First-principles data

wurtzite Al0.75Sc0.25N doped with 16.7% Ga on the cation sites, (0001) film, -2% biaxial strain, Al28Sc12Ga8N48 SQS cell, homogeneous polarization switching via the h-BN-like structure / PBEsol (remark: the same calculation in r2SCAN+rVV10 missed its lab check; real films switch at far lower fields) / intrinsic coercive field from the path's steepest slope (forward) 34.4 MV/cm / intrinsic coercive field from the path's steepest slope (backward) 34.4 MV/cm
polar orthorhombic (Pca21) ZrO2 with Sr on 3.12% of the cation sites and compensating vacancies on 1.56% of the O sites, (111) film at -2% biaxial strain, one quasi-random Zr31SrO63 cell, uniform polarization reversal with the polar and spacer layers swapping roles / LDA (remark: the same calculation in r2SCAN+rVV10 missed its lab check; real films switch at far lower fields) / intrinsic coercive field from the path's steepest slope (forward) 9.6 MV/cm / intrinsic coercive field from the path's steepest slope (backward) 7.1 MV/cm
wurtzite GaN doped with 16.7% B on the cation sites, (0001) film, +2% biaxial strain, Ga40B8N48 SQS cell, homogeneous polarization switching via the h-BN-like structure / LDA (remark: the same calculation in r2SCAN+rVV10 missed its lab check; real films switch at far lower fields) / intrinsic coercive field from the path's steepest slope (forward) 39.2 MV/cm / intrinsic coercive field from the path's steepest slope (backward) 37.3 MV/cm
vacancy-compensated Sb-doped Pca2₁ ZrO2, Sb on 18.8% of cation sites and vacancies on 4.69% of O sites, zero stress, single Zr26Sb6O61 SQS, homogeneous polarization switching via Pbcm, O ions crossing the cation planes / r2SCAN+rVV10 (remark: this method missed its lab check; real films switch at far lower fields) / intrinsic coercive field from the path's steepest slope (forward) 16.8 MV/cm / intrinsic coercive field from the path's steepest slope (backward) 9.7 MV/cm